Simulation summary

3R-MoS2, substitutional tin on the sulfur site, substitutional 3a site bonded to 3 Mo, mean bond length at the site 2.40 Å, atoms exchanged with the pure elemental phases / r²SCAN+rVV10 with HSE06 band edges (remark: not converged with the cell's size; not checked against measurements) / defect formation energy at mid-gap: 3.05 eV / q minimizing the formation energy E_f(q) at EF = Eg/2 above the VBM: -1 e
anatase TiO2 with 6 Zr for Ti in 8 formula units, one quasi-random cell, stress-free, space group P-1, the ideal anatase cell's axes a ≤ b, single domain at 0 K and fixed strain / DFT (PBEsol) (remark: the same calculation in r2SCAN+rVV10 missed its lab check) / orientationally averaged static dielectric constant: 23.3 / zero-frequency relative permittivity along a: 25.1 / b-axis static k value: 27.9 / total (ionic + electronic) dielectric constant in the c direction: 16.9
gaseous SiH3(iPr), name: isopropylsilane / binary-encounter-Bethe (BEB) theory on Hartree-Fock orbitals with an ωB97M-V threshold (remark: not checked against measurements) / Maxwell-averaged electron ionisation rate coefficient ⟨σv⟩ at Te = 2 eV: 2e-16 m³/s / Maxwell-averaged electron ionisation rate coefficient ⟨σv⟩ at Te = 3 eV: 1.9e-15 m³/s / Maxwell-averaged electron ionisation rate coefficient ⟨σv⟩ at Te = 5 eV: 1.5e-14 m³/s / Maxwell-averaged electron ionisation rate coefficient ⟨σv⟩ at Te = 10 eV: 8.3e-14 m³/s
bare Ru(0001) slab, Si atom (bonded to 4 O) of intact adsorbed Si(OEt)4, 0.99 nm⁻² coverage / r²SCAN ΔSCF on r²SCAN+rVV10 geometries (remark: not checked against measurements; the hole is probably overscreened in this small cell) / core-level Si 2p3/2 binding-energy shift (relative to Si bonded to 4 O in gaseous Si(OEt)4, after adding the adsorbate-free surface's work function): 1.08 eV / final-state (screening) part of the Si 2p3/2 shift (relative to Si bonded to 4 O in gaseous Si(OEt)4, after adding the adsorbate-free surface's work function): -1.92 eV
orthorhombic Si2N2O (space group Cmc2_1), substitutional zinc on the silicon site, charge +1, spin 3/2, about C1 symmetry, nucleus: Si with 1 O at 1.61 Å and 3 N at 1.70 to 1.74 Å, 1.74 Å from the atom with the most spin, mean of 3 alike / r²SCAN on HSE06 geometries (remark: not fully relaxed; the isotropic part lacks core polarization) / isotropic HFCC of ²⁹Si: 10.3 MHz / axial spin-dipolar term b of the ²⁹Si A-tensor (A∥ = a_iso + 2b): 0.16 MHz
the reaction Al(N(CH3)2)(Me-amd)* → Al(N(CH3)2)* + Me-amd* on Al-terminated RuAl(100), Me-amd: N,N'-dimethylacetamidinate / rev-vdW-DF2 (remark: this method missed its lab check) / ETS − EIS, with the adsorbed reactant as initial state: 0.36 eV
a-InGaZnO4 with a surface OH coverage of 6.9 per nm², tricarbonyl(trimethylenemethane)ruthenium adsorbed, in-plane cell area 1.16 nm² / transition-state theory on optB88-vdW//r²SCAN+rVV10 (remark: not checked against measurements; one patch of a glass that a learned potential made; the slab has a lower form) / kB T² d ln k_des/dT for molecular desorption at 250 °C: 0.84 eV / common logarithm of k_des in s⁻¹ for the molecularly adsorbed species leaving intact at 150 °C: 7.1 / common logarithm of k_des in s⁻¹ for the molecularly adsorbed species leaving intact at 250 °C: 9.0 / common logarithm of k_des in s⁻¹ for the molecularly adsorbed species leaving intact at 350 °C: 10.3 / common logarithm of k_des in s⁻¹ for the molecularly adsorbed species leaving intact at 450 °C: 11.2
cubic BP, substitutional tungsten on the boron site, 1 × 10^20 defects per cm^3, each with charge +1 and 2 unpaired electrons, no phonon scattering by free carriers / PBEsol (partly with r²SCAN force constants) + T-matrix and Boltzmann transport (remark: the same calculation in r2SCAN missed its lab check on dopants that give free carriers; leaves out scattering by the defect's spin or reorientation; from a small supercell, whose images affect the defect strongly) / lattice thermal conductivity κL at 300 K in the mass-only approximation for defect scattering: 123 W m-1 K-1 / κ_lat at 300 K with the defect modeled as a pure force-constant perturbation: 176 W m-1 K-1
amorphous Al2O3 film on amorphous In3GaZn2O8, In atom (bonded to 4 O at 2.04 to 2.12 Å; 3.6 Å from the defect's centre; 4.9 Å into the amorphous In3GaZn2O8 from the interface) at an O vacancy with added 2 H (charge +3; spin moment 1 μB; 1.9 Å into the amorphous In3GaZn2O8 from the interface) in a stack / r²SCAN ΔSCF on HSE06 geometries (remark: atoms' shifts narrowly missed their lab check; one small model of the interface; the mean of any spin-split line; includes a wider rearrangement of the stack; the passivant doesn't stay bonded at the defect) / In 3d chemical shift from the average binding energy in the bulk-like region of the amorphous In3GaZn2O8 in the absence of the defect: 1.14 eV
Mo(110) (clean surface), reaction [C4H9S]* + Mo(NMe2)4 → NMe2* + [C4H9S]Mo(NMe2)3 (Mo(NMe2)4 = tetrakis(dimethylamido)molybdenum) at a full inhibitor layer of butanethiol (bound by BuSH → C4H9S* + ½ H2; 5.9 per nm²), less one molecule per cell,, supercell area 1.54 nm², p_gas = 10 Pa / transition-state theory on optB88-vdW//r²SCAN+rVV10 (remark: not checked against measurements; from a constrained structure, not a true saddle; its electronic state is in doubt; with estimated vibrations) / log10[k(250 °C)/s⁻¹] for the adsorbed precursor state reacting: -55.6
amorphous Si3N4 surface with 4.3 NH2 nm⁻² and 4.3 NH nm⁻², reaction Mo(CO)6 → MoC6O6(NH2)* (in which the surface's Si-N bond parts, with what it took from the surface in brackets) at a full inhibitor layer of methanesulfonic acid (bound by MeSO3H + NH2* → CH3SO3* + NH3; 3.4 per nm²), less one molecule per cell,, in-plane cell area 1.16 nm² / ωB97M-V//r²SCAN+rVV10 (remark: not checked against measurements; its edge-sharing tetrahedra may be unusually reactive; one patch of a glass that a learned potential made; the slab has a lower form) / TS energy relative to separated reactants: 1.48 eV / ΔE‡ (from the adsorbed state): 2.23 eV / change in transition-state energy due to the inhibitor (inhibited − uninhibited, most favorable site on each): 0.31 eV / energy change of reaction from isolated reactants to adsorbed products: 0.38 eV
anatase TiO2 (space group I41/amd), Ag on Ti's site / DFT (r2SCAN) (remark: this charge state isn't settled) / nearest-neighbour Ag–O distance, charge state +3: 1.92 Å / Ag off-site displacement, q = +3: 0.17 Å